We ran optB88-vdW//rev-vdW-DF2 on the reaction HfH(cyclo[CCHCHCHCH])Cp(NH)Cl* → HfH(cyclo[CCHCHCHCH])Cp(NH)* + Cl* on Hf/N-terminated HfN(100) (remark: the same calculation in rev-vdW-DF2 missed its lab check) and found that its barrier height from the adsorbed reactant to the transition state is 0.16 eV.
We ran RPBE//rev-vdW-DF2 on the reaction H2* → 2 H* on Ru(10-15) precovered with 1.2 cymene per nm² (1.69 nm² cell, cymene: p-cymene) (remark: an adsorbed state may be short-lived; it may split as it lands) and found that its barrier height from the adsorbed reactant to the transition state is 0.03 eV.
When the O-transfer step from adsorbed CCCH₂O to the Ir(100) surface, CCCH₂O* → CH₂CC* + O* is calculated with optB88-vdW//rev-vdW-DF2 (remark: the same calculation in rev-vdW-DF2 missed its lab check), the barrier height from the adsorbed reactant to the transition state is 0.75 eV.
When the AlH₂(CH₃)* → AlH(CH₃)* + H* step on Al-terminated D0₂₃-ZrAl₃(110) is calculated with r²SCAN+rVV10//rev-vdW-DF2 (remark: the same calculation in rev-vdW-DF2 missed its lab check), the barrier height from the adsorbed reactant to the transition state is 0.41 eV and the transition-state energy relative to the gas-phase reactant is -2.06 eV.
We ran r²SCAN+rVV10//rev-vdW-DF2 on the reaction Rh(acac)(cod)* → Rh(CH3C(O)CHC(CH2)O)(cod)* + H* on Rh(211) precovered with 11.2 H per nm² (1.78 nm² cell, acac: acetylacetonate, cod: 1,5-cyclooctadiene) (remark: the same calculation in rev-vdW-DF2 missed its lab check on clean surfaces' barriers; the slab's lower magnetic state isn't used) and found that its barrier height from the adsorbed reactant to the transition state is 0.60 eV.
We ran optB88-vdW//rev-vdW-DF2 on the reaction SiHCl3* → SiCl3* + H* on Ru/Si-terminated CsCl-type RuSi(110) precovered with 3.1 PF3 per nm² (0.97 nm² cell) (remark: the same calculation in rev-vdW-DF2 missed its lab check on clean surfaces' barriers) and found that its barrier height from the adsorbed reactant to the transition state is 0.42 eV and its transition-state energy relative to the gas-phase reactant is -0.20 eV.
We ran optB88-vdW//rev-vdW-DF2 on splitting of chemisorbed SiBr₂CH₃ into adsorbed SiBrCH₃ and a bromine adatom on Si-terminated Mo₅Si₃(110) (remark: the same calculation in rev-vdW-DF2 missed its lab check; the saddle is mainly another motion than the bond's breaking) and found that its barrier height from the adsorbed reactant to the transition state is 0.19 eV.
When the reaction AlH(iPr-amd)* → AlH* + iPr-amd* on Al-terminated Ni2Al3(10-11) (iPr-amd: N,N'-diisopropylacetamidinate) is calculated with optB88-vdW//rev-vdW-DF2 (remark: the same calculation in rev-vdW-DF2 missed its lab check), the barrier height from the adsorbed reactant to the transition state is 1.32 eV.
When the CH₃OH* → CH₃O* + H* step on a θ-CuAl₂(101) slab with mixed Al/Cu termination is calculated with RPBE//rev-vdW-DF2, the barrier height from the adsorbed reactant to the transition state is 0.51 eV and the transition-state energy relative to the gas-phase reactant is 0.27 eV.
We ran rev-vdW-DF2 on the Si₃H₈* → SiH₃SiH₂SiH₂* + H* step on PtSi(011) with Si termination, axes b < a < c, and 6.3 Cl per nm² preadsorbed (surface cell area 1.58 nm²) (remark: this method missed its lab check on clean surfaces' barriers; the surface itself rearranges) and found that its barrier height from the adsorbed reactant to the transition state is 0.83 eV, its transition-state energy relative to the separately adsorbed products is 0.68 eV and its transition-state energy relative to the gas-phase reactant is 0.47 eV.
We ran r²SCAN+rVV10//rev-vdW-DF2 on Si₂Cl₆(ads) → SiCl₂SiCl₃(ads) + Cl(ads) on C54 TiSi₂(111) (Si termination, CH₃CH(CH₃)O precoverage 3.7 nm⁻²) (surface cell area 1.36 nm²) (remark: the same calculation in rev-vdW-DF2 missed its lab check on clean surfaces' barriers; the surface itself rearranges; the barrier may be too low, as DFT didn't follow the whole path) and found that its barrier height from the adsorbed reactant to the transition state is 1.10 eV and its transition-state energy relative to the gas-phase reactant is 0.54 eV.
When the reaction Al(CH3CH(CH2)CH3)I* → AlI* + CH3CH(CH2)CH3* on Al/Cu-terminated η2-CuAl(001) (axes b < c < a) is calculated with rev-vdW-DF2 (remark: this method missed its lab check), the barrier height from the adsorbed reactant to the transition state is 0.61 eV.
When CH₃CH* → CH₂CH* + H* on Si/Ti-terminated Ti₅Si₃(0001) is calculated with rev-vdW-DF2 (remark: this method missed its lab check; the program warned about an electronic state), the barrier height from the adsorbed reactant to the transition state is 0.82 eV.
When the reaction Hf(N(CH3)2)3(Cp)* → Hf(N(CH3)2)3* + (Cp)* on Si-terminated HfSi(210) (axes b < c < a) is calculated with RPBE//rev-vdW-DF2 (remark: DFT didn't follow the whole path; the reactant is unbound in this method, so this means little), the barrier height from the adsorbed reactant to the transition state is 0.61 eV.
When CH₃CCC(CH₃)O* → CH₃CCCCH₃* + O* on Co/Si-terminated CoSi₂(110) is calculated with optB88-vdW//rev-vdW-DF2 (remark: the same calculation in rev-vdW-DF2 missed its lab check; the saddle has no imaginary mode on a rigid slab), the barrier height from the adsorbed reactant to the transition state is 0.85 eV and the transition-state energy relative to the gas-phase reactant is -2.27 eV.
When the reaction CuO(cod)* → CuO* + cod* on Cu(111) (cod: 1,5-cyclooctadiene) is calculated with RPBE//rev-vdW-DF2 (remark: the saddle has no imaginary mode on a rigid slab), the barrier height from the adsorbed reactant to the transition state is 1.18 eV.
We ran rev-vdW-DF2 on SiH₃CH₃(ads) → SiH₂CH₃(ads) + H(ads) on Si-terminated RhSi(011), MnP structure with axes b < a < c, at an Rh precoverage of 20.2 nm⁻² (surface cell area 1.58 nm²) (remark: this method missed its lab check on clean surfaces' barriers; it may split as it lands; the saddle has no imaginary mode on a rigid slab; the saddle is mainly another motion than the bond's breaking; further bonds break past the saddle) and found that its barrier height from the adsorbed reactant to the transition state is 0.01 eV.
When the reaction Si(CH3)(OC(CH3)(CHC(CH3)(O)))* → acac* + SiCH3* on Pt(111) (acac: acetylacetonate) is calculated with rev-vdW-DF2 (remark: this method missed its lab check), the barrier height from the adsorbed reactant to the transition state is 0.96 eV.
We ran rev-vdW-DF2 on cleavage of Si₃H₈* into SiH₃SiHSiH₃* + H* on a tetragonal WSi₂(112) slab terminated by Si and pre-covered by 9.6 CO per nm² (surface cell area 1.24 nm²) (remark: this method missed its lab check on clean surfaces' barriers; the surface itself rearranges; the layer rearranges into a lower form than its reference; the layer has a lower arrangement that the search missed; counts from the reactant's rearranged layer; the top may be too high, as its layer is in a higher form than the reactant's; the search may have missed a lower arrangement of the layer; may include a further rebuilding of the surface; the layer is metastable; the top lies below the separated reactants or products) and found that its barrier height from the adsorbed reactant to the transition state is 1.35 eV.
We ran rev-vdW-DF2 on Al(CH₃CH(CH₂)CH₃)Cl_ads → Al(CH₃CH(CH₂)CH₃)_ads + Cl_ads on NiAl(100) (Al termination) (remark: this method missed its lab check) and found that its barrier height from the adsorbed reactant to the transition state is 0.11 eV.
When the reaction SiFCH3* → SiCH3* + F* on Mo/Si-terminated tetragonal MoSi2(110) is calculated with rev-vdW-DF2 (remark: this method missed its lab check), the barrier height from the adsorbed reactant to the transition state is 0.50 eV.
When the Cp loss from adsorbed molybdenocene dihydride, MoH2Cp2* → MoH2(Cp)* + (Cp)*, on H-precovered Mo(110) (4.6 H per nm²) (surface cell area 1.75 nm²) is calculated with r²SCAN+rVV10//rev-vdW-DF2 (remark: the same calculation in rev-vdW-DF2 missed its lab check on clean surfaces' barriers; an adsorbate's ring lies on the surface, and has nearly left its metal), the barrier height from the adsorbed reactant to the transition state is 0.29 eV.
We ran RPBE//rev-vdW-DF2 on the reaction Al(N(CH3)2)2(CH3)* → Al(N(CH3)2)(CH3)* + N(CH3)2* on Al-terminated Al3Ti(110) precovered with 8.6 C per nm² (surface cell area 1.4 nm²) (remark: the surface itself rearranges; the layer rearranges into a lower form than its reference; the layer has a lower arrangement that the search missed; counts from the reactant's rearranged layer; may include a further rebuilding of the surface) and found that its barrier height from the adsorbed reactant to the transition state is 0.37 eV and its transition-state energy relative to the separately adsorbed products is 0.95 eV.
We ran rev-vdW-DF2 on the reaction Al(CH3)2Cl* → Al(CH3)2* + Cl* on Al-terminated RuAl(100) precovered with 1.9 dmbd per nm² (1.61 nm² cell, dmbd: 2,3-dimethylbutadiene) (remark: this method missed its lab check on clean surfaces' barriers; the barrier may be too high, as the path starts above the reactants' lowest state; the saddle has no imaginary mode on a rigid slab) and found that its barrier height from the adsorbed reactant to the transition state is 0.77 eV and its transition-state energy relative to the gas-phase reactant is -0.82 eV.